Simulation summary

amorphous InGaZnO4, Zn atom (neighbours O at 1.90, 1.91 and 1.98 Å; H at 1.70 Å; nearest metal Ga at 2.94 Å; 1.7 Å from the defect) at an O vacancy holding one H (charge -1; as H on metal; the missing O was bonded to 1 In, 1 Ga and 1 Zn; nearest metals Zn at 2.0 Å, In at 2.1 Å, Ga at 2.2 Å, Ga at 2.6 Å and Ga at 2.9 Å); r²SCAN ΔSCF (remark: not checked against measurements; a learned potential made the glass; it may ionize in a larger cell; metals trap two of the electrons, and in HSE06 such forms are almost never as stable as charge +1; without the cell's charged background, about 0.2 eV higher per unit of positive charge); Zn 2p XPS binding energy shift vs. the mean over Zn atoms in the defect-free film -0.12 eV
a-In-Zn-O (cation ratio In:Zn = 1:1), Zn atom (neighbours O at 1.90, 1.93, 1.94 and 2.05 Å; nearest metal Zn at 2.81 Å; 3.14 Å from the defect) at interstitial H (charge +1; as a hydroxyl; nearest metals Zn at 2.3 Å, Zn at 2.5 Å, In at 2.7 Å, Zn at 2.7 Å and In at 2.9 Å); LAK ΔSCF on r²SCAN geometries (remark: not checked against measurements; a learned potential made the glass; includes a lasting rearrangement of the glass; without the cell's charged background, about 0.2 eV higher per unit of positive charge); Zn 2p XPS binding energy shift vs. the mean over Zn atoms in the defect-free film 0.16 eV
a-Al2O3/a-InGaZn4O7 stack, Zn atom (bonded to 4 O at 1.90 to 2.19 Å; 3.5 Å from the defect's centre; 0.4 Å into the amorphous InGaZn4O7 from the interface) at an O vacancy with added 2 H (charge +4; 1.6 Å into the amorphous Al2O3 from the interface) in a stack; HSE06 ΔSCF (remark: atoms' shifts narrowly missed their lab check; one small model of the interface; includes a wider rearrangement of the stack; atoms move off their sites; the passivant doesn't stay bonded at the defect); Zn 2p binding energy shift relative to the average inside the defect-free amorphous InGaZn4O7 2.07 eV
amorphous indium gallium zinc oxide with an atomic ratio of In:Ga:Zn = 2:1:2, Zn atom (with a share of the trapped electrons; neighbours O at 2.01 and 2.02 Å; nearest metal In at 2.87 Å; 1.52 Å from the defect) at an O vacancy (charge 0; the missing O was bonded to 2 In, 1 Ga and 1 Zn; nearest metals Zn at 1.5 Å, In at 1.9 Å, Ga at 2.5 Å, In at 2.6 Å and Zn at 3.1 Å); HSE06 ΔSCF on r²SCAN geometries (remark: not checked against measurements; a learned potential made the glass); Zn 2p XPS binding energy shift vs. the mean over Zn atoms in the defect-free film 0.32 eV
zinc oxide, complex of N at the O position and a Zn self-interstitial (N_O–Zn_i), charge +1, atom: Zn with 4 O at 1.92 to 2.32 Å, 1 N at 2.03 Å and 5 Zn at 2.42 to 2.72 Å, part of the defect; HSE06 ΔSCF on r²SCAN geometries (remark: such values missed their lab check, which had only other elements); Zn 2p core-level shift relative to the perfect crystal 1.38 eV
amorphous indium gallium zinc oxide with an atomic ratio of In:Ga:Zn = 1:3:6, Zn atom (with a share of the trapped electrons; neighbours O at 1.97, 1.98 and 2.02 Å; nearest metal Zn at 2.34 Å; 3.72 Å from the defect) at interstitial H (charge -1; as a hydroxyl; nearest metals Zn at 2.4 Å, Zn at 2.5 Å, Ga at 2.8 Å, Ga at 2.9 Å and Zn at 2.9 Å); HSE06 ΔSCF on r²SCAN geometries (remark: not checked against measurements; a learned potential made the glass; it may ionize in a larger cell; metals trap two of the electrons, and in HSE06 such forms are almost never as stable as charge +1; without the cell's charged background, about 0.2 eV higher per unit of positive charge); Zn 2p XPS binding energy shift vs. the mean over Zn atoms in the defect-free film -1.30 eV
amorphous In-Ga-Zn oxide (In:Ga:Zn = 5:1:6), Zn atom (neighbours O at 1.95, 2.03, 2.03 and 2.06 Å; nearest metal In at 2.97 Å; 3.75 Å from the defect) at an O vacancy (charge +2; the missing O was bonded to 4 In; nearest metals In at 1.8 Å, In at 2.2 Å, In at 2.2 Å, In at 2.8 Å and In at 3.6 Å); HSE06 ΔSCF on r²SCAN geometries (remark: not checked against measurements; a learned potential made the glass; includes a lasting rearrangement of the glass; without the cell's charged background, about 0.2 eV higher per unit of positive charge); Zn 2p XPS binding energy shift vs. the mean over Zn atoms in the defect-free film 0.62 eV
a-In-Zn-O (cation ratio In:Zn = 2:1), Zn atom (neighbours O at 1.91, 1.94, 1.99 and 2.12 Å; nearest metal Zn at 3.03 Å), melt-quench model no. 1, without defects; r²SCAN ΔSCF (remark: not checked against measurements; a learned potential made the glass); Zn 2p XPS binding energy shift vs. the mean over Zn atoms in the defect-free film -0.09 eV
amorphous indium gallium zinc oxide with an atomic ratio of In:Ga:Zn = 4:2:3, Zn atom (neighbours O at 1.95, 1.96, 1.97 and 2.07 Å; nearest metal Zn at 2.93 Å; 2.36 Å from the defect) at an O vacancy (charge +2; the missing O was bonded to 2 In and 2 Zn; nearest metals In at 2.2 Å, Zn at 2.3 Å, Zn at 2.4 Å, In at 2.5 Å and In at 3.4 Å); r²SCAN ΔSCF (remark: not checked against measurements; a learned potential made the glass; without the cell's charged background, about 0.2 eV higher per unit of positive charge); Zn 2p XPS binding energy shift vs. the mean over Zn atoms in the defect-free film 0.33 eV
amorphous Ga-Zn oxide (Ga:Zn = 1:5), Zn atom (neighbours O at 1.96, 2.02 and 2.15 Å; H at 1.62 Å; nearest metal Zn at 2.81 Å; 1.62 Å from the defect) at interstitial H (charge -1; as H on metal; nearest metals Zn at 1.6 Å, Zn at 1.7 Å, Zn at 2.2 Å, Zn at 2.8 Å and Zn at 3.2 Å); LAK ΔSCF on r²SCAN geometries (remark: not checked against measurements; a learned potential made the glass; usually not the lowest form at this charge; includes a lasting rearrangement of the glass; without the cell's charged background, about 0.2 eV higher per unit of positive charge); Zn 2p XPS binding energy shift vs. the mean over Zn atoms in the defect-free film 0.49 eV
amorphous Al2O3 on amorphous InGaZnO4, Zn atom (bonded to 3 O at 2.04 to 2.18 Å and 1 Ga at 2.41 Å; 3.4 Å from the defect's centre; 1.8 Å into the amorphous InGaZnO4 from the interface) at C on O's site with added H (charge +3; 0.3 Å into the amorphous InGaZnO4 from the interface) in a stack; PBEsol ΔSCF on HSE06 geometries (remark: atoms' shifts narrowly missed their lab check; one small model of the interface; includes a wider rearrangement of the stack; atoms move off their sites; a lower structure may be missing); XPS binding-energy shift of Zn 2p from the same atom's defect-free value 0.36 eV; ΔE_B^initial(Zn 2p) vs. the same atom without the defect 0.94 eV; final-state relaxation contribution to the Zn 2p BE shift vs. the same atom with no defect -0.58 eV
amorphous indium gallium zinc oxide with an atomic ratio of In:Ga:Zn = 1:1:4, Zn atom (neighbours O at 1.96, 1.97 and 2.08 Å; H at 1.65 Å; nearest metal Zn at 2.87 Å; 1.65 Å from the defect) at interstitial H (charge -1; as H on metal; nearest metals Zn at 1.7 Å, In at 2.0 Å, Zn at 2.4 Å, Zn at 3.1 Å and Ga at 3.3 Å); HSE06 ΔSCF on r²SCAN geometries (remark: not checked against measurements; a learned potential made the glass; usually not the lowest form at this charge; without the cell's charged background, about 0.2 eV higher per unit of positive charge); Zn 2p XPS binding energy shift vs. the mean over Zn atoms in the defect-free film 0.20 eV